compound, system, method, remark, result
amorphous InGaZnO4 of low density (5.24 g/cm³), "Zn atom (bonded to 4 O and 1 H; to 5 O without the defect; 2.02 Å from the defect) at an O vacancy holding two H (charge +2; as one H on metal and a hydroxyl; the missing O was bonded to 2 In and 2 Zn; nearest metals Zn at 1.9 Å, Zn at 2.0 Å, In at 2.3 Å, In at 2.7 Å and Ga at 3.5 Å)", r2SCAN, such values missed their lab check; a learned potential made the glass, electric quadrupole interaction constant C_Q(⁶⁷Zn) 39.8 MHz; ηQ 0.41
a-InGaZnO (In:Ga:Zn = 2:1:1), "Zn atom (bonded to 4 O; to 5 O without the defect; 4.00 Å from the defect) at an O vacancy (charge +2; the missing O was bonded to 2 In, 1 Ga and 1 Zn; nearest metals Zn at 2.2 Å, Ga at 2.4 Å, In at 2.4 Å, In at 2.6 Å and Zn at 3.5 Å)", HSE06 on r²SCAN geometries, "such values missed their lab check; a learned potential made the glass; the sign means little, as η is near 1", electric quadrupole interaction constant C_Q(⁶⁷Zn) -27.3 MHz
a-InGaZnO (In:Ga:Zn = 1:3:2), "Zn atom (bonded to 4 O; 2.77 Å from the defect) at interstitial H (charge +1; as a hydroxyl; nearest metals Ga at 2.4 Å, Zn at 2.5 Å, Zn at 2.8 Å, Zn at 2.9 Å and Zn at 2.9 Å)", LAK on r²SCAN geometries, such values missed their lab check; a learned potential made the glass, electric quadrupole interaction constant C_Q(⁶⁷Zn) 25.7 MHz
a-InGaZnO (In:Ga:Zn = 1:3:6), "Zn atom (bonded to 4 O; to 5 O without the defect; 2.88 Å from the defect) at an O vacancy holding one H (charge +1; as H on metal; the missing O was bonded to 1 Ga and 3 Zn; nearest metals Zn at 1.7 Å, Zn at 1.9 Å, Zn at 2.2 Å, Ga at 2.9 Å and Zn at 2.9 Å)", HSE06 on r²SCAN geometries, such values missed their lab check; a learned potential made the glass, electric quadrupole interaction constant C_Q(⁶⁷Zn) 45.4 MHz
amorphous In-Zn oxide (In:Zn = 1:1), "Zn atom (neighbours O at 1.89, 1.90, 1.98 and 2.37 Å; nearest metal Zn at 2.81 Å; 2.37 Å from the defect) at interstitial H (charge +1; as a hydroxyl; nearest metals Zn at 2.4 Å, Zn at 2.6 Å, In at 2.6 Å, In at 2.8 Å and In at 3.0 Å)", LAK on r²SCAN geometries, such values missed their lab check; a learned potential made the glass, electric quadrupole interaction constant C_Q(⁶⁷Zn) 40.0 MHz; ηQ 0.42
a-InGaZnO (In:Ga:Zn = 1:1:4), "Zn atom (bonded to 4 O; 3.65 Å from the defect) at an O vacancy (charge 0; the missing O was bonded to 1 Ga and 2 Zn; nearest metals Zn at 1.5 Å, Ga at 1.6 Å, Zn at 1.8 Å, Zn at 3.4 Å and In at 3.6 Å)", HSE06 on r²SCAN geometries, such values missed their lab check; a learned potential made the glass, electric quadrupole interaction constant C_Q(⁶⁷Zn) 9.6 MHz
a-InGaZnO (In:Ga:Zn = 1:1:2), "Zn atom (bonded to 4 O; 3.47 Å from the defect) at interstitial H (charge -1; as H on metal; nearest metals Zn at 1.7 Å, In at 2.1 Å, Zn at 2.3 Å, Ga at 2.6 Å and In at 3.2 Å)", r2SCAN, such values missed their lab check; a learned potential made the glass; usually not the lowest form at this charge, electric quadrupole interaction constant C_Q(⁶⁷Zn) -16.5 MHz; ηQ 0.52
amorphous In-Zn oxide (In:Zn = 1:3), "Zn atom (bonded to 4 O; 2.82 Å from the defect) at interstitial H (charge -1; as H on metal; nearest metals Zn at 1.7 Å, In at 1.9 Å, Zn at 2.6 Å, Zn at 2.8 Å and Zn at 3.2 Å)", HSE06 on r²SCAN geometries, such values missed their lab check; a learned potential made the glass; usually not the lowest form at this charge, electric quadrupole interaction constant C_Q(⁶⁷Zn) 25.9 MHz
amorphous In-Ga-Zn oxide (In:Ga:Zn = 4:1:1), "Zn atom (bonded to 4 O; 3.64 Å from the defect) at an O vacancy holding one H (charge +1; as H on metal; the missing O was bonded to 2 In and 2 Ga; nearest metals Ga at 1.8 Å, Ga at 2.0 Å, In at 2.3 Å, In at 2.4 Å and Ga at 3.4 Å)", HSE06 on r²SCAN geometries, such values missed their lab check; a learned potential made the glass, electric quadrupole interaction constant C_Q(⁶⁷Zn) -27.4 MHz
amorphous In-Ga-Zn oxide (In:Ga:Zn = 1:2:1), "Zn atom (bonded to 5 O; to 4 O without the defect; 3.38 Å from the defect) at interstitial H (charge -1; as H on metal; nearest metals Ga at 1.7 Å, In at 2.1 Å, In at 2.4 Å, Zn at 2.8 Å and In at 3.0 Å)", HSE06 on r²SCAN geometries, "such values missed their lab check; a learned potential made the glass; usually not the lowest form at this charge; includes a lasting rearrangement of the glass; the sign means little, as η is near 1", electric quadrupole interaction constant C_Q(⁶⁷Zn) 24.7 MHz
a-InGaZnO (In:Ga:Zn = 4:2:3), "Zn atom (with a share of the trapped electrons; neighbours O at 1.96, 2.02 and 2.04 Å; nearest metal In at 2.63 Å; 2.3 Å from the defect) at interstitial H (charge -1; as a hydroxyl; nearest metals Zn at 2.3 Å, Zn at 2.3 Å, Zn at 2.5 Å, In at 2.7 Å and In at 3.1 Å)", r2SCAN, "such values missed their lab check; a learned potential made the glass; it may ionize in a larger cell; metals trap two of the electrons, and in HSE06 such forms are almost never as stable as charge +1", electric quadrupole interaction constant C_Q(⁶⁷Zn) 9.2 MHz; ηQ 0.66
amorphous In-Ga-Zn oxide (In:Ga:Zn = 5:1:3), "Zn atom (bonded to 4 O; 3.27 Å from the defect) at an O vacancy (charge 0; the missing O was bonded to 2 In and 1 Zn; nearest metals In at 1.4 Å, In at 2.1 Å, Zn at 2.2 Å, In at 3.2 Å and Zn at 3.3 Å)", LAK on r²SCAN geometries, such values missed their lab check; a learned potential made the glass, electric quadrupole interaction constant C_Q(⁶⁷Zn) -18.5 MHz